crystal  space group  case  method  remark  result
ZrCu2SeS2  C2/m  holes  r2SCAN with spin–orbit coupling  The undoped crystal's own electrons and holes change the coefficient by 10 μV/K or more up to 10¹⁸ per cm³ at 600 K and up to 10¹⁹ at 900 K, and the second set's often at heavier doping and lower temperature too. Those values hang on the gap, and on giving electrons and holes the same relaxation time. r2SCAN usually makes a gap too narrow. HSE06 gives these bands a gap of 1.23 eV  Seebeck coefficient at room temperature and a carrier concentration of 1e+18 cm⁻³ 460 μV/K; Seebeck coefficient at room temperature and a carrier concentration of 1e+19 cm⁻³ 267 μV/K; Seebeck coefficient at room temperature and a carrier concentration of 1e+20 cm⁻³ 115 μV/K; Seebeck coefficient at room temperature and a carrier concentration of 1e+21 cm⁻³ 60 μV/K
Y2Ag2TeSe3  Cm  electrons  HSE06 with spin–orbit coupling  -  Seebeck coefficient at room temperature and a carrier concentration of 1e+18 cm⁻³ -417 μV/K; Seebeck coefficient at room temperature and a carrier concentration of 1e+19 cm⁻³ -228 μV/K; Seebeck coefficient at room temperature and a carrier concentration of 1e+20 cm⁻³ -87 μV/K; Seebeck coefficient at room temperature and a carrier concentration of 1e+21 cm⁻³ -42 μV/K
SrTa2O6  C2/m  holes  HSE06 with spin–orbit coupling  -  Seebeck coefficient at room temperature and a carrier concentration of 1e+18 cm⁻³ 665 μV/K; Seebeck coefficient at room temperature and a carrier concentration of 1e+19 cm⁻³ 468 μV/K; Seebeck coefficient at room temperature and a carrier concentration of 1e+20 cm⁻³ 284 μV/K; Seebeck coefficient at room temperature and a carrier concentration of 1e+21 cm⁻³ 150 μV/K
Mg3SnC4O12  R32  electrons  HSE06 with spin–orbit coupling  -  Seebeck coefficient at room temperature and a carrier concentration of 1e+18 cm⁻³ -606 μV/K; Seebeck coefficient at room temperature and a carrier concentration of 1e+19 cm⁻³ -408 μV/K; Seebeck coefficient at room temperature and a carrier concentration of 1e+20 cm⁻³ -218 μV/K; Seebeck coefficient at room temperature and a carrier concentration of 1e+21 cm⁻³ -74 μV/K
GaLaCaO4  Pnma  electrons  HSE06 with spin–orbit coupling  -  Seebeck coefficient at room temperature and a carrier concentration of 1e+18 cm⁻³ -396 μV/K; Seebeck coefficient at room temperature and a carrier concentration of 1e+19 cm⁻³ -205 μV/K; Seebeck coefficient at room temperature and a carrier concentration of 1e+20 cm⁻³ -63 μV/K
Sn7TiO16  Immm  electrons  HSE06 with spin–orbit coupling  -  Seebeck coefficient at room temperature and a carrier concentration of 1e+18 cm⁻³ -328 μV/K; Seebeck coefficient at room temperature and a carrier concentration of 1e+19 cm⁻³ -146 μV/K; Seebeck coefficient at room temperature and a carrier concentration of 1e+20 cm⁻³ -49 μV/K
Cd3Te2S  P3m1  electrons  r2SCAN with spin–orbit coupling  The undoped crystal's own electrons and holes change the coefficient by 10 μV/K or more up to 10¹⁸ per cm³ at 600 K and up to 10¹⁹ at 900 K, and the second set's often at heavier doping and lower temperature too. Those values hang on the gap, and on giving electrons and holes the same relaxation time. r2SCAN usually makes a gap too narrow. HSE06 gives these bands a gap of 0.70 eV  Seebeck coefficient at room temperature and a carrier concentration of 1e+18 cm⁻³ -215 μV/K; Seebeck coefficient at room temperature and a carrier concentration of 1e+19 cm⁻³ -77 μV/K; Seebeck coefficient at room temperature and a carrier concentration of 1e+20 cm⁻³ -26 μV/K
NdAuGe  P63mc  holes  r2SCAN with spin–orbit coupling  The undoped crystal's own electrons and holes change the coefficient by 10 μV/K or more up to 10²⁰ per cm³ at 300 K, up to 10²¹ at 600 K and up to 10²¹ at 900 K, and the second set's often at heavier doping and lower temperature too. Those values, of which some even have their sign reversed, hang on the overlap, and on giving electrons and holes the same relaxation time. r2SCAN can close a real gap  Seebeck coefficient at room temperature and a carrier concentration of 1e+18 cm⁻³ -9 μV/K; Seebeck coefficient at room temperature and a carrier concentration of 1e+19 cm⁻³ -9 μV/K; Seebeck coefficient at room temperature and a carrier concentration of 1e+20 cm⁻³ -8 μV/K; Seebeck coefficient at room temperature and a carrier concentration of 1e+21 cm⁻³ 7 μV/K
BeZnGe2N4  I-4  electrons  r2SCAN with spin–orbit coupling  -  Seebeck coefficient at room temperature and a carrier concentration of 1e+18 cm⁻³ -322 μV/K; Seebeck coefficient at room temperature and a carrier concentration of 1e+19 cm⁻³ -143 μV/K; Seebeck coefficient at room temperature and a carrier concentration of 1e+20 cm⁻³ -39 μV/K
CuSrSb  P6_3/mmc  holes  HSE06 with spin–orbit coupling  -  Seebeck coefficient at room temperature and a carrier concentration of 1e+18 cm⁻³ 253 μV/K; Seebeck coefficient at room temperature and a carrier concentration of 1e+19 cm⁻³ 98 μV/K; Seebeck coefficient at room temperature and a carrier concentration of 1e+20 cm⁻³ 38 μV/K
InCdPSe  R3m  electrons  r2SCAN with spin–orbit coupling  -  Seebeck coefficient at room temperature and a carrier concentration of 1e+18 cm⁻³ -185 μV/K; Seebeck coefficient at room temperature and a carrier concentration of 1e+19 cm⁻³ -59 μV/K
CaSrAs2O7  P-1  electrons  r2SCAN with spin–orbit coupling  -  Seebeck coefficient at room temperature and a carrier concentration of 1e+18 cm⁻³ -402 μV/K; Seebeck coefficient at room temperature and a carrier concentration of 1e+19 cm⁻³ -211 μV/K; Seebeck coefficient at room temperature and a carrier concentration of 1e+20 cm⁻³ -68 μV/K
barium molybdate (BaMoO4)  P2_1/m  holes  HSE06 with spin–orbit coupling  -  Seebeck coefficient at room temperature and a carrier concentration of 1e+18 cm⁻³ 741 μV/K; Seebeck coefficient at room temperature and a carrier concentration of 1e+19 cm⁻³ 543 μV/K; Seebeck coefficient at room temperature and a carrier concentration of 1e+20 cm⁻³ 346 μV/K; Seebeck coefficient at room temperature and a carrier concentration of 1e+21 cm⁻³ 159 μV/K
MoTeO6  R-3  electrons  r2SCAN with spin–orbit coupling  -  Seebeck coefficient at room temperature and a carrier concentration of 1e+18 cm⁻³ -554 μV/K; Seebeck coefficient at room temperature and a carrier concentration of 1e+19 cm⁻³ -357 μV/K; Seebeck coefficient at room temperature and a carrier concentration of 1e+20 cm⁻³ -172 μV/K; Seebeck coefficient at room temperature and a carrier concentration of 1e+21 cm⁻³ -52 μV/K
ordered Cd0.5Zn0.5SiAs2  I-4  holes  HSE06 with spin–orbit coupling  -  Seebeck coefficient at room temperature and a carrier concentration of 1e+18 cm⁻³ 424 μV/K; Seebeck coefficient at room temperature and a carrier concentration of 1e+19 cm⁻³ 246 μV/K; Seebeck coefficient at room temperature and a carrier concentration of 1e+20 cm⁻³ 120 μV/K; Seebeck coefficient at room temperature and a carrier concentration of 1e+21 cm⁻³ 47 μV/K
Al2Ca4Si2O11  C2  holes  r2SCAN with spin–orbit coupling  -  Seebeck coefficient at room temperature and a carrier concentration of 1e+18 cm⁻³ 792 μV/K; Seebeck coefficient at room temperature and a carrier concentration of 1e+19 cm⁻³ 593 μV/K; Seebeck coefficient at room temperature and a carrier concentration of 1e+20 cm⁻³ 395 μV/K; Seebeck coefficient at room temperature and a carrier concentration of 1e+21 cm⁻³ 196 μV/K
In4CdP4S  R3m  electrons  r2SCAN with spin–orbit coupling  -  Seebeck coefficient at room temperature and a carrier concentration of 1e+18 cm⁻³ -196 μV/K; Seebeck coefficient at room temperature and a carrier concentration of 1e+19 cm⁻³ -64 μV/K
3R-MoS2  R3m  electrons  r2SCAN with spin–orbit coupling  The undoped crystal's own electrons and holes change the coefficient by 10 μV/K or more up to 10¹⁸ per cm³ at 900 K, and the second set's often at heavier doping and lower temperature too. Those values hang on the gap, and on giving electrons and holes the same relaxation time. r2SCAN usually makes a gap too narrow. HSE06 gives these bands a gap of 1.41 eV  Seebeck coefficient at room temperature and a carrier concentration of 1e+18 cm⁻³ -648 μV/K; Seebeck coefficient at room temperature and a carrier concentration of 1e+19 cm⁻³ -450 μV/K; Seebeck coefficient at room temperature and a carrier concentration of 1e+20 cm⁻³ -255 μV/K; Seebeck coefficient at room temperature and a carrier concentration of 1e+21 cm⁻³ -89 μV/K
ZrSe3  P21/m  holes  HSE06 with spin–orbit coupling  -  Seebeck coefficient at room temperature and a carrier concentration of 1e+18 cm⁻³ 500 μV/K; Seebeck coefficient at room temperature and a carrier concentration of 1e+19 cm⁻³ 306 μV/K; Seebeck coefficient at room temperature and a carrier concentration of 1e+20 cm⁻³ 133 μV/K; Seebeck coefficient at room temperature and a carrier concentration of 1e+21 cm⁻³ 37 μV/K
AgSrAsO4  Cmcm  electrons  r2SCAN with spin–orbit coupling  -  Seebeck coefficient at room temperature and a carrier concentration of 1e+18 cm⁻³ -372 μV/K; Seebeck coefficient at room temperature and a carrier concentration of 1e+19 cm⁻³ -184 μV/K; Seebeck coefficient at room temperature and a carrier concentration of 1e+20 cm⁻³ -55 μV/K
H3O5LiS  Pna2_1  electrons  HSE06 with spin–orbit coupling  -  Seebeck coefficient at room temperature and a carrier concentration of 1e+18 cm⁻³ -425 μV/K; Seebeck coefficient at room temperature and a carrier concentration of 1e+19 cm⁻³ -233 μV/K; Seebeck coefficient at room temperature and a carrier concentration of 1e+20 cm⁻³ -78 μV/K
C14H26CdN2O12  P-1  electrons  HSE06 with spin–orbit coupling  The electrons are so heavy that they may hop rather than move in bands, which the calculation assumes  Seebeck coefficient at room temperature and a carrier concentration of 1e+18 cm⁻³ -697 μV/K; Seebeck coefficient at room temperature and a carrier concentration of 1e+19 cm⁻³ -498 μV/K; Seebeck coefficient at room temperature and a carrier concentration of 1e+20 cm⁻³ -299 μV/K; Seebeck coefficient at room temperature and a carrier concentration of 1e+21 cm⁻³ -92 μV/K
palladium tetrafluoride (PdF4)  Fdd2  electrons  r2SCAN with spin–orbit coupling  The undoped crystal's own electrons and holes change the coefficient by 10 μV/K or more up to 10¹⁹ per cm³ at 900 K, and the second set's often at heavier doping and lower temperature too. Those values hang on the gap, and on giving electrons and holes the same relaxation time. r2SCAN usually makes a gap too narrow. HSE06 gives these bands a gap of 2.97 eV; The electrons are so heavy that they may hop rather than move in bands, which the calculation assumes  Seebeck coefficient at room temperature and a carrier concentration of 1e+18 cm⁻³ -805 μV/K; Seebeck coefficient at room temperature and a carrier concentration of 1e+19 cm⁻³ -606 μV/K; Seebeck coefficient at room temperature and a carrier concentration of 1e+20 cm⁻³ -408 μV/K; Seebeck coefficient at room temperature and a carrier concentration of 1e+21 cm⁻³ -213 μV/K
Ag2CdSnSe2S2  Fmm2  holes  HSE06 with spin–orbit coupling  -  Seebeck coefficient at room temperature and a carrier concentration of 1e+18 cm⁻³ 484 μV/K; Seebeck coefficient at room temperature and a carrier concentration of 1e+19 cm⁻³ 291 μV/K; Seebeck coefficient at room temperature and a carrier concentration of 1e+20 cm⁻³ 128 μV/K; Seebeck coefficient at room temperature and a carrier concentration of 1e+21 cm⁻³ 69 μV/K
TeSe3O9  Cc  holes  r2SCAN with spin–orbit coupling  The holes are so heavy that they may hop rather than move in bands, which the calculation assumes  Seebeck coefficient at room temperature and a carrier concentration of 1e+18 cm⁻³ 757 μV/K; Seebeck coefficient at room temperature and a carrier concentration of 1e+19 cm⁻³ 559 μV/K; Seebeck coefficient at room temperature and a carrier concentration of 1e+20 cm⁻³ 360 μV/K; Seebeck coefficient at room temperature and a carrier concentration of 1e+21 cm⁻³ 158 μV/K
Ag3P11  Cm  electrons  r2SCAN with spin–orbit coupling  The undoped crystal's own electrons and holes change the coefficient by 10 μV/K or more up to 10¹⁸ per cm³ at 900 K, and the second set's often at heavier doping and lower temperature too. Those values hang on the gap, and on giving electrons and holes the same relaxation time. r2SCAN usually makes a gap too narrow. HSE06 gives these bands a gap of 1.44 eV  Seebeck coefficient at room temperature and a carrier concentration of 1e+18 cm⁻³ -561 μV/K; Seebeck coefficient at room temperature and a carrier concentration of 1e+19 cm⁻³ -364 μV/K; Seebeck coefficient at room temperature and a carrier concentration of 1e+20 cm⁻³ -181 μV/K; Seebeck coefficient at room temperature and a carrier concentration of 1e+21 cm⁻³ -49 μV/K
Mg2BaO3  Immm  electrons  HSE06 with spin–orbit coupling  -  Seebeck coefficient at room temperature and a carrier concentration of 1e+18 cm⁻³ -423 μV/K; Seebeck coefficient at room temperature and a carrier concentration of 1e+19 cm⁻³ -231 μV/K; Seebeck coefficient at room temperature and a carrier concentration of 1e+20 cm⁻³ -81 μV/K; Seebeck coefficient at room temperature and a carrier concentration of 1e+21 cm⁻³ -27 μV/K
Ba3SiS5  I4/mcm  holes  r2SCAN with spin–orbit coupling  -  Seebeck coefficient at room temperature and a carrier concentration of 1e+18 cm⁻³ 488 μV/K; Seebeck coefficient at room temperature and a carrier concentration of 1e+19 cm⁻³ 296 μV/K; Seebeck coefficient at room temperature and a carrier concentration of 1e+20 cm⁻³ 152 μV/K; Seebeck coefficient at room temperature and a carrier concentration of 1e+21 cm⁻³ 59 μV/K
Ba3Te2O9  P6_3/mmc  electrons  HSE06 with spin–orbit coupling  -  Seebeck coefficient at room temperature and a carrier concentration of 1e+18 cm⁻³ -390 μV/K; Seebeck coefficient at room temperature and a carrier concentration of 1e+19 cm⁻³ -198 μV/K; Seebeck coefficient at room temperature and a carrier concentration of 1e+20 cm⁻³ -66 μV/K
Ag2Ba2TeSF2  P4mm  holes  r2SCAN with spin–orbit coupling  -  Seebeck coefficient at room temperature and a carrier concentration of 1e+18 cm⁻³ 510 μV/K; Seebeck coefficient at room temperature and a carrier concentration of 1e+19 cm⁻³ 313 μV/K; Seebeck coefficient at room temperature and a carrier concentration of 1e+20 cm⁻³ 126 μV/K; Seebeck coefficient at room temperature and a carrier concentration of 1e+21 cm⁻³ 47 μV/K
SrTi2O5  C2  electrons  HSE06 with spin–orbit coupling  -  Seebeck coefficient at room temperature and a carrier concentration of 1e+18 cm⁻³ -504 μV/K; Seebeck coefficient at room temperature and a carrier concentration of 1e+19 cm⁻³ -308 μV/K; Seebeck coefficient at room temperature and a carrier concentration of 1e+20 cm⁻³ -132 μV/K; Seebeck coefficient at room temperature and a carrier concentration of 1e+21 cm⁻³ -35 μV/K
IrScF6  R-3  electrons  HSE06 with spin–orbit coupling  -  Seebeck coefficient at room temperature and a carrier concentration of 1e+18 cm⁻³ -733 μV/K; Seebeck coefficient at room temperature and a carrier concentration of 1e+19 cm⁻³ -535 μV/K; Seebeck coefficient at room temperature and a carrier concentration of 1e+20 cm⁻³ -336 μV/K; Seebeck coefficient at room temperature and a carrier concentration of 1e+21 cm⁻³ -140 μV/K